Computed values

## W2CoNi (space group Pmmm)
SevenNet-l3i5 (machine-learned potential) results
volume per atom: 13.1 Å³ per atom

## Hf4PtMg (space group C2/m)
SevenNet-l3i5 (machine-learned potential) results
bulk elastic modulus: 111 GPa